crystal; space group; method; result
Ti5NaSe8; C2/m, no. 12; r²SCAN; "fractional change in magnetic moment per fractional change in volume 1.26; bulk modulus 51.0 GPa"
CdHgGeSe4; I-4, no. 82; r²SCAN+rVV10; "computed minimum direct band gap 1.12 eV; computed fundamental gap including spin–orbit effects 1.01 eV"
Cr2Na2AsS6; C2/m, no. 12; HSE06; computed electronic band gap 0.80 eV
Na3NiIn2O6; C2/m; r²SCAN+U; "electron DOS effective mass 9.6 m_0; effective density of states for electrons at T = 300 K 7.4e+20 cm^-3; gap to the next-higher conduction band in the same spin channel 1.76 eV; hole effective mass m_p* 7.2 m_0; hole density-of-states effective mass 5.4 m_0; N_v at 300 K 3.2e+20 cm^-3"